| formula | space group | system | method | remark | result |
|---|---|---|---|---|---|
| monoclinic Al7N8Sc | #8 | P replacing N, chemically ordered alloy, 2a site, 4 Al neighbors, mean bond length 1.94 Å | HSE06 | - | 300 K emission peak width (FWHM) for capture of a CBM electron by the +1 charge state 0.60 eV |
| the gas-phase reaction CBr3 → CBr2 + Br | - | - | ωB97M(2)//PBE0-D3(BJ) | - | bond strength as the dissociation enthalpy at T = 298 K 227.7 kJ/mol |
| Sn substituting for Al at the Σ3 (112)[1-10] symmetric tilt grain boundary in CsCl-type RuAl | - | 4.59 solute atoms per nm² | PBEsol + Landauer transport | the same calculation in r2SCAN missed its lab check on pure metals' clean boundaries; the functionals differ widely on the added resistance; may not be converged | added area-specific resistance vs. the undoped boundary 0.036 fΩ m²; area-specific resistance 0.658 fΩ m²; 1 − T̄ (T̄ = mean electron transmission probability) 47.4 %; G/A (Landauer) 0.7198 ×10¹⁵ S/m² |
| tetragonal Al2Cu | #140 | Cr replacing Cu | RPBE | it's magnetic in only some functionals | on-site magnetic moment of the Cr point defect, component along the net moment of the supercell 2.20 μB |
| reaction [MoO4]²⁻ + H4SiO4 ⇌ [MoO3(H2SiO4)]²⁻ + H2O in aqueous solution | - | ligand, in any protonation state: silicate | ωB97M-V/SMD//B3LYP-D4 with 12 explicit outer waters plus a DLPNO-CCSD(T) correction found without them | not checked against measurements, and ωB97M-V/SMD's mean absolute error on binding constants is 1.8 log units | common logarithm of the reaction equilibrium constant at 25 °C -3.6 |
| Si3N4 glass | - | one H2 molecule, closest guest–host pair H···N at 1.94 Å, in one cell's bottleneck, bounded by a ring of 5 Si plus 5 N and centred 1.87 Å from the nearest atom of the glass without the guest | r2SCAN on r2SCAN+rVV10 geometries | not checked against measurements; a learned potential made the glass; for the intact gas, which may also react with the glass | permeation energy barrier ΔE_perm (top of the easiest pathway through the glass, with the free gas as zero) 2.05 eV; diffusion barrier (highest point on the lowest-barrier path through the glass, relative to the lowest-energy site) 1.93 eV |
| InP(110) slab, initially bare, with F surface coverage of 12.2 atoms per square nanometre | - | cell area 1.47 nm² | r2SCAN+rVV10 | a rebuilt layer, which a real surface needn't reach; this method missed its lab check on level shifts | surface-modification-induced change in vacuum level relative to the electrostatic potential at the slab center 0.82 eV |
| gaseous ZrCp2Cl | - | name: chlorobis(cyclopentadienyl)zirconium | ωB97M-V//ωB97X-D3(BJ) | a ground state's spin is unsure | Zr 4d contribution to the orbital occupied by the extra electron at the optimized anion geometry 65 %; C 2p contribution to the orbital occupied by the extra electron at the optimized anion geometry 23 %; Zr 5s contribution to the orbital occupied by the extra electron at the optimized anion geometry 8 %; RMS radius of the excess-electron orbital in the relaxed anion 2.0 Å |
| aqueous conversion of [Ni(C2F3O2)(H2O)5]⁺ (octahedral, triplet, ligand bound by 1 carboxyl O) to [Ni(C2F3O2)(H2O)4]⁺ (octahedral, triplet, ligand bound by 2 carboxyl O) | - | balanced by liquid water; ligand, in any protonation state: trifluoroacetate | r2SCAN-D4/SMD//B3LYP-D4 with no outer waters | not checked against measurements | standard ΔG at 25 °C 22.5 kJ/mol |
| wurtzite ZnO with Na on 8.33% of the cation sites and In on 8.33% of the cation sites | - | stress-free, one quasi-random Zn40Na4In4O48 cell, single domain | PBEsol | not checked against measurements; the gap is narrow, which makes responses unsure | elastic stiffness C11 179 GPa; elastic stiffness C12 110 GPa; elastic stiffness C13 97 GPa; elastic stiffness C33 172 GPa; elastic stiffness C44 33 GPa |
| tetragonal ZnZr2 | #139 | - | RPBE//rev-vdW-DF2 | not checked against measurements; has imaginary modes | Δ_fH at T = 298 K within the harmonic approximation -0.173 eV/atom |
| chlorine-passivated silicon (001) 2×1 surface at −1.5% strain parallel to the surface | - | reaction GeH4(g) + Cl* → H* + GeH3Cl(g) (exchange with a surface group; the two bonds swap partners) at a surface Si atom, surface supercell of 2.29 nm² | ωB97M-V//r2SCAN+rVV10 with a CCSD(T) cluster correction | not checked against measurements; includes a rearrangement after desorption | E_a,overall incl. desorption (largest energy increase from any state to a later one) 1.85 eV |
| amorphous Ta2O5 with 4.7 OH per nm² | - | HfI4 adsorbed, 1.27 nm² cell | transition-state theory on rev-vdW-DF2//r2SCAN+rVV10 | not checked against measurements; includes a surface proton's move; one patch of a glass that a learned potential made; the slab has a lower form | Arrhenius activation energy of molecular desorption at 250 °C 2.13 eV; log10 of the rate constant for non-dissociative desorption in s⁻¹ at 150 °C -7.4; log10 of the rate constant for non-dissociative desorption in s⁻¹ at 250 °C -2.5; log10 of the rate constant for non-dissociative desorption in s⁻¹ at 350 °C 0.7; log10 of the rate constant for non-dissociative desorption in s⁻¹ at 450 °C 3.1 |
| neutral K atom interacting with a neutral Zn atom in vacuum | - | zero of energy at infinitely separated atoms, lowest electronic state obtained | scalar-relativistic r2SCAN | not checked against measurements | two-body interaction energy at 1.8 Å separation 5.396 eV; two-body interaction energy at 2 Å separation 3.217 eV; two-body interaction energy at 2.2 Å separation 1.972 eV; two-body interaction energy at 2.4 Å separation 1.172 eV; two-body interaction energy at 2.6 Å separation 0.611 eV; two-body interaction energy at 2.8 Å separation 0.265 eV |
| Ir | - | Pt–vacancy pair moving on the Ir sublattice, path: the lowest for long-range travel | RPBE | the same calculation in PBEsol missed its lab check | lowest eigenvalue of the saddle-point elastic dipole tensor relative to the orientation-averaged ground state (positive for lattice expansion) -1.3 eV; middle principal value of the elastic dipole difference between the transition state and the orientational average of the ground state, positive for expansion 5.5 eV; largest principal value of the saddle-point elastic dipole tensor relative to the orientationally averaged ground-state dipole tensor (positive for lattice expansion) 18.9 eV |
| CoSi2 | Fm-3m | Al migration by the vacancy mechanism, on Si's site, paired with a vacancy of Si | optB86b-vdW on r2SCAN geometries | not checked against measurements; a structure wasn't relaxed in its final electronic state | solute–vacancy binding enthalpy at 0 K (positive when the pair is bound) 0.11 eV |
| amorphous SiCN:H dielectric whose H atomic fraction is 39% (represented by Si36N22C28H54) | - | reaction Si-C + HCl → Si-Cl + H-C of one molecule with one Si-C bond, at one 1.89 Å bond picked for a low transition state and for a low product, with the attacked Si bonded to 1 H, 1 N and 2 C, and the leaving C to 1 H and 3 Si at angles of 90°, 110° and 146° to the bond | PBE0-D3(BJ) on r2SCAN+rVV10 geometries | the same calculation in r2SCAN+rVV10 missed its lab check on reaction energies; the glass is a bond-switching model | product-state energy with the free molecule plus empty glass as the zero of energy (negative = more stable) -2.12 eV |
| gas-phase reaction RhCp(CO)(PH3) → RhCp(CO) + PH3 | - | - | a collision-limit estimate on ωB97M(2)//PBE0-D3(BJ) | not checked against measurements; a ground state's spin is unsure | upper-limit estimate of log10(k_∞ / s⁻¹) at T = 200 °C -5.5; upper-limit estimate of log10(k_∞ / s⁻¹) at T = 300 °C -1.4; upper-limit estimate of log10(k_∞ / s⁻¹) at T = 400 °C 1.5 |
| amorphous In-Ga-Zn-O (In:Ga:Zn = 3:1:1) | - | In atom (bonded to 6 O; 3.94 Å from the defect) at interstitial H (charge -1; as a hydroxyl; nearest metals Ga at 2.4 Å, Zn at 2.7 Å, Ga at 2.8 Å, Zn at 2.8 Å and Zn at 3.0 Å) | r2SCAN | not checked against measurements; a learned potential made the glass; it may ionize in a larger cell; metals trap two of the electrons, and in HSE06 such forms are almost never as stable as charge +1; includes a lasting rearrangement of the glass; without the cell's charged background, about 0.2 eV higher per unit of positive charge; with the core hole its sign may differ | initial-state In 1s core-level shift (CLS) from the mean In binding energy in the defect-free film 0.07 eV; initial-state ΔBE(In 1s) vs. the same atom without the defect 0.14 eV |
| neutral Ca atom interacting with a neutral Cu atom in vacuum | - | most stable electronic state found | scalar-relativistic r2SCAN | - | splitting between the two lowest-energy electron configurations found (R = 2 Å) 0.76 eV |
| conversion of adsorbed Mo(NH3)Cl2 to adsorbed Mo(HCl)(NH2)Cl on Mo/N-terminated β-Mo2N(001) | - | - | harmonic transition-state theory on RPBE//rev-vdW-DF2 | - | lg(k_fwd/s⁻¹) at 200 °C -4.0; lg(k_fwd/s⁻¹) at 300 °C -1.1; lg(k_fwd/s⁻¹) at 400 °C 1.0; log10 k_r (s⁻¹) for the reverse reaction at 300 °C 9.4 |
| K3Au5In | Imma | r2SCAN structure, axes a < c < b | PBEsol + Boltzmann transport with a constant mean free path | the same calculation in r2SCAN missed its lab check | ordinary low-field Hall coefficient R_H for B ∥ a at 295 K (negative for electrons) -18.4 ×10⁻¹⁰ m³/C; ordinary low-field Hall coefficient R_H for B ∥ b at 295 K (negative for electrons) -15.6 ×10⁻¹⁰ m³/C; normal Hall coefficient at 295 K in a weak magnetic field parallel to c (negative for n-type conduction) -3.86 ×10⁻¹⁰ m³/C; ordinary ⟨R_H⟩ (295 K, B → 0, orientation average) -12.6 ×10⁻¹⁰ m³/C |
| amorphous Al2O3 with 7.2×10¹⁴ OH/cm² | - | MoCl5 adsorbed on a full inhibitor layer of methanethiol (bound by MeSH + OH* → CH3S* + H2O; 4.5 per nm²), less one molecule per cell,, supercell area of 1.11 nm² | transition-state theory on r2SCAN+rVV10 | not checked against measurements; one patch of a glass that a learned potential made; the slab has a lower form; with estimated vibrations | Arrhenius activation energy of molecular desorption at 400 °C 1.59 eV; log10 A (s⁻¹), molecular desorption, 400 °C 19.4; log10 of the rate constant for non-dissociative desorption in s⁻¹ at 250 °C 4.1; log10 of the rate constant for non-dissociative desorption in s⁻¹ at 400 °C 7.5; log10 of the rate constant for non-dissociative desorption in s⁻¹ at 550 °C 9.7 |
| polar orthorhombic ZrO2 whose cation sites are 12.5% La and 6.25% Ge, with 3.12% of the O sites vacant to compensate | - | at zero stress, single quasirandom Zr26La4Ge2O62 supercell without domain walls, tensor axes: 1 long axis, 3 along P (P = 0 in fluorite) | HSE06 | not checked against measurements; the polar phase is strongly distorted; a more distorted form of the stress-free polar phase is lower | 33 component of the piezoelectric stress tensor e -0.66 C/m2; 31 component of the piezoelectric stress tensor e -1.34 C/m2; 32 component of the piezoelectric stress tensor e -0.81 C/m2; 15 component of the piezoelectric stress tensor e -0.04 C/m2; 24 component of the piezoelectric stress tensor e 0.80 C/m2 |